r²SCAN+rVV10 predicts that CsCrCl3 (P21/c) has a density of 3.44 g/cm³, an energy above competing phases of 37 meV/atom and a cohesive energy of 3.54 eV/atom. HSE06 predicts that AgAuSnTe3 (Cc) has a density of 6.71 g/cm³ and an energy above competing phases of 25 meV/atom. r²SCAN+U+rVV10 gives Co(OH)F (Pmn21) a largest altermagnetic splitting of 0.33 eV, a mean altermagnetic splitting of 0.040 eV and a lead of the best altermagnetic order over the best other of 6.9 meV per magnetic atom. r2SCAN gives orthorhombic Ni3Ca2Si5 (Ibam) a net moment of 0.00 μB/atom.